{"formula": "MgSc₂GeO₆", "sg": "P2₁/c", "xc": "rigid-ion Morse (force field)", "bulk modulus [GPa]": 161}
{"formula": "TiMoN₂", "sg": "P6̄m2", "xc": "PBE", "density of states within about 0.2 eV of the Fermi level [states/eV per atom]": 0.601, "mean Fermi velocity [10⁵ m/s]": 2.511}
{"formula": "wurtzite cadmium monosulfide", "xc": "MACE-MPA-0 (machine-learned potential)", "elastic constant C44 [GPa]": 12.79, "experiment": "C44 15.3 GPa (greenockite, single crystal, 298 K, constant electric field)"}
{"formula": "Li3SbO4", "sg": "I4/mmm", "case": "+0.8% biaxial strain in the (001) plane", "xc": "vdW-DF-cx", "calculated band gap [eV]": 1.41}
{"formula": "Cd₆S₃Se₂Te", "sg": "P31m", "case": "uniaxial strain ε = +1.5% along [11̄00]", "xc": "PBE0@PBE", "calculated band gap [eV]": 1.98}
{"formula": "CuAlSiSe₄", "sg": "I4̄", "xc": "PBE", "lattice constant a [Å]": 5.519, "lattice constant c [Å]": 10.71, "density [g/cm³]": 4.425, "mean distance to the nearest neighbour [Å]": 2.357, "shortest distance from Se to its first shell of neighbours [Å]": 2.323, "longest distance from Se to its first shell of neighbours [Å]": 2.457, "experiment": "CuAlSiSe4 (tetragonal): density 4.23 g/cm³"}
{"formula": "IrCo₂NiSi₈", "sg": "C2/m", "xc": "r2SCAN", "density of states within about 0.4 eV of the Fermi level [states/eV per atom]": 0.254}
{"formula": "HfTaC₂", "sg": "P4/mmm", "xc": "PBEsol", "lattice constant a [Å]": 3.198, "lattice constant c [Å]": 4.501, "density [g/cm³]": 13.83, "mean distance to the nearest neighbour [Å]": 2.251, "experiment": "Ta0.5Hf0.5C (alloy, rock salt, Fm-3m): density 13.6 g/cm³ (X-ray diffraction)"}